First-principles data

HSE06 hybrid DFT run on hexagonal GaN, Tc at the Ga position, net spin 2 μB at charge +2 and 1 μB at charge +1 finished: transition level above valence band (+2/+1) = 1.51 eV, transition level below conduction band (+2/+1) = 1.71 eV
DD-r2SCAN run on β-Ga₂O₃, Ga vacancy defect, on the Ga site with 4 O neighbours at a mean 1.84 Å, net spin 1 μB at charge 0 and 2 μB at charge -1, in a metastable form at charge 0 (remark: one charge is never the lowest (negative U); may be a broken-symmetry spin state) finished: transition level above valence band (0/-1) = 1.89 eV, transition level below conduction band (0/-1) = 3.65 eV
HSE06 hybrid DFT run on zinc-blende GeSi (F-43m), Sr on Si's site (remark: not converged with the cell's size) finished: transition level above valence band (+1/0) = 0.23 eV, transition level below conduction band (+1/0) = 0.86 eV
HSE06 hybrid DFT run on alpha-Al2O3 (R-3c), K on Al's site (remark: the host's gap may be too narrow) finished: transition level above valence band (-1/-2) = 2.15 eV, transition level below conduction band (-1/-2) = 5.96 eV
HSE06 hybrid DFT run on triclinic ZrHfO₄ (No. 2), Na at the Hf position, an ordered alloy (remark: the host's gap may be too narrow) finished: transition level above valence band (+1/0) = 0.78 eV, transition level below conduction band (+1/0) = 4.67 eV, transition level above valence band (0/-1) = 1.47 eV, transition level below conduction band (0/-1) = 3.98 eV, transition level above valence band (-1/-3) = 1.66 eV, transition level below conduction band (-1/-3) = 3.79 eV
HSE06 hybrid DFT run on 2H-MoS2 (P63/mmc), interstitial B (remark: a lower state may be missing; a charge may not be stable; this method missed its lab check) finished: transition level above valence band (+3/+1) = 0.06 eV, transition level below conduction band (+3/+1) = 1.39 eV
r2SCAN+rVV10 on r2SCAN geometries run on Ni_i in a-SiN:H ([H] = 20 at.%), mean over cells' lowest sites (remark: not checked against measurements; the glass is a bond-switching model; the guest binds to a flaw of the glass in some cells) finished: transition level above valence band (+2/+1) = 0.75 eV, transition level above valence band (0/-1) = 2.65 eV
r2SCAN+rVV10 with HSE06 band edges run on orthorhombic GeAsSe (No. 52), Si at the Se position (remark: a charge may not be stable) finished: transition level above valence band (0/-1) = 1.59 eV, transition level below conduction band (0/-1) = 0.68 eV, transition level above valence band (-1/-2) = 1.68 eV, transition level below conduction band (-1/-2) = 0.59 eV
dielectric-dependent range-separated hybrid r2SCAN run on Sn_B next to an adsorbed H atom in freestanding single-layer h-BN (remark: such values missed their lab check) finished: transition level above valence band (+1/0) = 0.62 eV, transition level relative to the vacuum level (+1/0) = -7.23 eV, transition level above valence band (0/-1) = 6.10 eV, transition level relative to the vacuum level (0/-1) = -1.74 eV
r2SCAN meta-GGA run on monoclinic ZrO2 (P21/c), Ca on Zr's site, in its lowest form at each charge (remark: a doubtful state; not checked against measurements) finished: transition level above valence band (0/-2) = 0.48 eV, pressure coefficient of the transition level's height above the valence band (0/-2) = 12 meV/GPa, pressure coefficient of the transition level's depth below the conduction band (0/-2) = -11 meV/GPa
HSE06 hybrid DFT run on tetragonal PbTiO3 (P4mm), Ru on Ti's site (remark: less sure for a partly filled d or f shell; the host's gap is unsure) finished: transition level above valence band (+1/0) = 1.11 eV, transition level below conduction band (+1/0) = 2.04 eV, transition level above valence band (0/-1) = 1.96 eV, transition level below conduction band (0/-1) = 1.18 eV, transition level above valence band (-1/-2) = 2.30 eV, transition level below conduction band (-1/-2) = 0.84 eV
G0W0 from r2SCAN + r2SCAN relaxation energies run on 2H-AlN, Bi at the Al position (remark: spin-orbit coupling matters here, and is left out; an unsure finite-size correction; the host's gap may be too narrow; not converged with the cell's size; not checked against measurements) finished: transition level above valence band (+2/+1) = 2.11 eV
DD-r2SCAN run on diamond cubic Si (Fd-3m), Te on Si's site next to a vacancy of Si, net spin 1 μB at charge +1 and 2 μB at charge 0 (remark: the spin is unsure) finished: transition level above valence band (+1/0) = 0.46 eV, transition level below conduction band (+1/0) = 0.69 eV
DD-RSH-CAM run on 4H-SiC (No. 186), K at the Si position, on the 2a site with 4 C neighbours at a mean 1.88 Å finished: transition level above valence band (-2/-3) = 2.62 eV, transition level below conduction band (-2/-3) = 0.72 eV
HSE06 hybrid DFT run on YAG (Al₅Y₃O₁₂) (No. 230), interstitial As atom (remark: a lower state may be missing; the host's gap may be too narrow; this method missed its lab check) finished: transition level above valence band (+3/+1) = 3.53 eV, transition level below conduction band (+3/+1) = 2.76 eV, transition level above valence band (+1/-1) = 4.44 eV, transition level below conduction band (+1/-1) = 1.85 eV
HSE06 hybrid DFT run on rocksalt MgO, Au at the Mg position (remark: spin-orbit coupling matters here, and is left out; less sure for a partly filled d or f shell; the host's gap may be too narrow) finished: transition level above valence band (0/-1) = 3.42 eV, transition level below conduction band (0/-1) = 3.12 eV